Simulation summary

When Mg2TiIr2 (I4/mmm, #139) is calculated with DFT (r2SCAN), the magnetic moment is 0.00 μB/atom.
We ran DFT (r2SCAN) on LaPd3O4 (Pm-3n, #223) and found that its magnetic moment is 0.00 μB/atom.
When Na4Li5Mg6GaSb8O32 (I-4) is calculated with DFT (r2SCAN), the magnetic moment is 0.00 μB/atom.
We ran DFT-PBEsol on Ni2MnGa (Fm-3m) and found that its magnetic moment is 0.99 μB/atom. Experimentally, it has a saturation moment per atom of 1.05 μB.
We ran DFT (r2SCAN) on MgWC2 (R-3m, #166) and found that its magnetic moment is 0.00 μB/atom.
When NaSiSe2 (C2/m) is calculated with DFT (r2SCAN), the magnetic moment is 0.00 μB/atom.
We ran r2SCAN+rVV10 on Cu3Bi2S2 (I2_13, #199) and found that its magnetic moment is 0.00 μB/atom.
When Ba8IrV15O40(SeO3)8 (Pm, #6) is calculated with DFT (r2SCAN) (remark: the magnetic order is undecided), the magnetic moment is 0.02 μB/atom.